Simulation summary

Crystal & Symmetry & Case & Theory & Remark & Highest phonon wavenumber at q = 0 (without LO–TO splitting) [1/cm] \\
\hline
ordered Ga$_{0.25}$Al$_{0.75}$N & No. 6 & - & DFT-PBEsol & without LO-TO splitting & 727 \\
IrCo3GeSi3 & R3 & at 10 GPa & DFT-PBEsol & without LO-TO splitting & 438 \\